Calculated properties

According to scalar-relativistic ωB97M-V, the scandium–lutetium neutral-atom pair in isolation (lowest state found, impact parameter b = 0, vs. E_cm) (remark: not checked against measurements) has a r_min(E = 1000 eV) of 0.607 Å and a r_min(E = 3000 eV) of 0.4343 Å. According to scalar-relativistic Hartree-Fock, the scandium–bromine neutral-atom pair in isolation (lowest state found, impact parameter b = 0, vs. E_cm) (remark: not checked against measurements) has a r_min(E = 1000 eV) of 0.544 Å and a r_min(E = 3000 eV) of 0.3771 Å. According to scalar-relativistic CCSD(T), the yttrium–tellurium neutral-atom pair in isolation (lowest state found, impact parameter b = 0, vs. E_cm) (remark: not checked against measurements) has a r_min(E = 1 eV) of 2.064 Å, a r_min(E = 3 eV) of 1.989 Å, a r_min(E = 10 eV) of 1.819 Å, a r_min(E = 100 eV) of 1.245 Å, a r_min(E = 300 eV) of 0.959 Å and a r_min(E = 1000 eV) of 0.703 Å. According to scalar-relativistic CCSD(T), the nickel–tantalum neutral-atom pair in isolation (lowest state found, impact parameter b = 0, vs. E_cm) (remark: not checked against measurements; lacks spin-orbit coupling, which matters here; less sure, as one determinant describes the pair poorly) has a r_min(E = 30 eV) of 1.275 Å and a r_min(E = 100 eV) of 1.052 Å. At the scalar-relativistic LDA level, the beryllium–arsenic neutral-atom pair in isolation (lowest state found, impact parameter b = 0, vs. E_cm) (remark: not checked against measurements) shows a r_min(E = 1000 eV) of 0.3119 Å and a r_min(E = 3000 eV) of 0.1878 Å. At the scalar-relativistic PBE0 level, the zinc–gold neutral-atom pair in isolation (lowest state found, impact parameter b = 0, vs. E_cm) (remark: not checked against measurements) shows a r_min(E = 1 eV) of 1.932 Å, a r_min(E = 3 eV) of 1.818 Å, a r_min(E = 10 eV) of 1.622 Å, a r_min(E = 30 eV) of 1.401 Å, a r_min(E = 100 eV) of 1.139 Å and a r_min(E = 300 eV) of 0.898 Å. At the scalar-relativistic Hartree-Fock level, an isolated pair of neutral P and Mn atoms (lowest electronic state found, head-on collision, by centre-of-mass energy) (remark: not checked against measurements) shows a r_min(E = 3 eV) of 1.816 Å, a r_min(E = 10 eV) of 1.525 Å, a r_min(E = 30 eV) of 1.200 Å, a r_min(E = 100 eV) of 0.912 Å, a r_min(E = 300 eV) of 0.689 Å and a r_min(E = 1000 eV) of 0.4585 Å. According to scalar-relativistic PBE0, an isolated pair of neutral Mo and Lu atoms (lowest electronic state found, head-on collision, by centre-of-mass energy) (remark: not checked against measurements) has a r_min(E = 1000 eV) of 0.699 Å and a r_min(E = 3000 eV) of 0.517 Å. At the scalar-relativistic LDA level, the ruthenium–rhenium neutral-atom pair in isolation (lowest state found, impact parameter b = 0, vs. E_cm) (remark: not checked against measurements) shows a r_min(E = 300 eV) of 0.943 Å, a r_min(E = 1000 eV) of 0.720 Å and a r_min(E = 3000 eV) of 0.530 Å. At the scalar-relativistic r2SCAN level, the nitrogen–zinc neutral-atom pair in isolation (lowest state found, impact parameter b = 0, vs. E_cm) (remark: not checked against measurements) shows a r_min(E = 1 eV) of 1.550 Å, a r_min(E = 3 eV) of 1.400 Å, a r_min(E = 10 eV) of 1.205 Å, a r_min(E = 30 eV) of 0.996 Å, a r_min(E = 100 eV) of 0.748 Å and a r_min(E = 300 eV) of 0.551 Å. According to scalar-relativistic LDA, the strontium–xenon neutral-atom pair in isolation (lowest state found, impact parameter b = 0, vs. E_cm) (remark: not checked against measurements) has a r_min(E = 1 eV) of 2.704 Å, a r_min(E = 3 eV) of 2.366 Å, a r_min(E = 10 eV) of 1.998 Å, a r_min(E = 30 eV) of 1.658 Å, a r_min(E = 100 eV) of 1.282 Å and a r_min(E = 300 eV) of 0.970 Å. At the scalar-relativistic r2SCAN level, an isolated pair of neutral O and Ba atoms (lowest electronic state found, head-on collision, by centre-of-mass energy) (remark: not checked against measurements) shows a r_min(E = 1 eV) of 1.419 Å, a r_min(E = 3 eV) of 1.378 Å, a r_min(E = 10 eV) of 1.278 Å, a r_min(E = 30 eV) of 1.129 Å, a r_min(E = 100 eV) of 0.923 Å and a r_min(E = 300 eV) of 0.702 Å. At the scalar-relativistic MP2 level, the scandium–technetium neutral-atom pair in isolation (lowest state found, impact parameter b = 0, vs. E_cm) (remark: not checked against measurements) shows a r_min(E = 100 eV) of 1.003 Å, a r_min(E = 300 eV) of 0.800 Å and a r_min(E = 1000 eV) of 0.579 Å. According to scalar-relativistic Hartree-Fock, an isolated pair of neutral Mo and Os atoms (lowest electronic state found, head-on collision, by centre-of-mass energy) (remark: not checked against measurements) has a r_min(E = 300 eV) of 0.949 Å, a r_min(E = 1000 eV) of 0.719 Å and a r_min(E = 3000 eV) of 0.528 Å. At the scalar-relativistic ωB97M-V level, the magnesium–rubidium neutral-atom pair in isolation (lowest state found, impact parameter b = 0, vs. E_cm) (remark: not checked against measurements) shows a r_min(E = 1 eV) of 2.745 Å, a r_min(E = 3 eV) of 2.253 Å, a r_min(E = 10 eV) of 1.711 Å, a r_min(E = 30 eV) of 1.347 Å, a r_min(E = 100 eV) of 0.985 Å and a r_min(E = 300 eV) of 0.714 Å. According to scalar-relativistic CCSD(T), the aluminum–rhenium neutral-atom pair in isolation (lowest state found, impact parameter b = 0, vs. E_cm) (remark: not checked against measurements; lacks spin-orbit coupling, which matters here) has a r_min(E = 1 eV) of 1.915 Å, a r_min(E = 3 eV) of 1.786 Å, a r_min(E = 10 eV) of 1.566 Å, a r_min(E = 30 eV) of 1.316 Å and a r_min(E = 100 eV) of 1.033 Å. At the scalar-relativistic MP2 level, the oxygen–gold neutral-atom pair in isolation (lowest state found, impact parameter b = 0, vs. E_cm) (remark: not checked against measurements) shows a r_min(E = 1000 eV) of 0.4941 Å and a r_min(E = 3000 eV) of 0.3338 Å. At the scalar-relativistic r2SCAN level, the hydrogen–antimony neutral-atom pair in isolation (lowest state found, impact parameter b = 0, vs. E_cm) (remark: not checked against measurements) shows a r_min(E = 1 eV) of 1.222 Å, a r_min(E = 3 eV) of 1.144 Å, a r_min(E = 10 eV) of 0.984 Å, a r_min(E = 30 eV) of 0.777 Å, a r_min(E = 100 eV) of 0.534 Å and a r_min(E = 300 eV) of 0.3573 Å. According to scalar-relativistic LDA, an isolated pair of neutral Se and Ta atoms (lowest electronic state found, head-on collision, by centre-of-mass energy) (remark: not checked against measurements; lacks spin-orbit coupling, which matters here) has a r_min(E = 1 eV) of 1.714 Å, a r_min(E = 3 eV) of 1.672 Å, a r_min(E = 10 eV) of 1.565 Å, a r_min(E = 30 eV) of 1.393 Å, a r_min(E = 100 eV) of 1.139 Å and a r_min(E = 300 eV) of 0.902 Å. According to scalar-relativistic CCSD(T), the rubidium–gold neutral-atom pair in isolation (lowest state found, impact parameter b = 0, vs. E_cm) (remark: not checked against measurements) has a r_min(E = 1000 eV) of 0.713 Å and a r_min(E = 3000 eV) of 0.520 Å. According to scalar-relativistic Hartree-Fock, the nitrogen–manganese neutral-atom pair in isolation (lowest state found, impact parameter b = 0, vs. E_cm) (remark: not checked against measurements) has a r_min(E = 10 eV) of 1.202 Å, a r_min(E = 30 eV) of 0.940 Å, a r_min(E = 100 eV) of 0.718 Å, a r_min(E = 300 eV) of 0.542 Å, a r_min(E = 1000 eV) of 0.3537 Å and a r_min(E = 3000 eV) of 0.2191 Å. According to scalar-relativistic ωB97M-V, an isolated pair of neutral Ga and Br atoms (lowest electronic state found, head-on collision, by centre-of-mass energy) (remark: not checked against measurements) has a r_min(E = 1 eV) of 1.720 Å, a r_min(E = 3 eV) of 1.655 Å, a r_min(E = 10 eV) of 1.507 Å, a r_min(E = 30 eV) of 1.300 Å, a r_min(E = 100 eV) of 1.033 Å and a r_min(E = 300 eV) of 0.809 Å. According to scalar-relativistic ωB97M-V, the selenium–thallium neutral-atom pair in isolation (lowest state found, impact parameter b = 0, vs. E_cm) (remark: not checked against measurements; lacks spin-orbit coupling, which matters here) has a r_min(E = 1 eV) of 1.927 Å, a r_min(E = 3 eV) of 1.843 Å, a r_min(E = 10 eV) of 1.672 Å, a r_min(E = 30 eV) of 1.454 Å and a r_min(E = 100 eV) of 1.185 Å. At the scalar-relativistic r2SCAN level, the helium–palladium neutral-atom pair in isolation (lowest state found, impact parameter b = 0, vs. E_cm) (remark: not checked against measurements) shows a r_min(E = 1000 eV) of 0.2724 Å and a r_min(E = 3000 eV) of 0.1535 Å.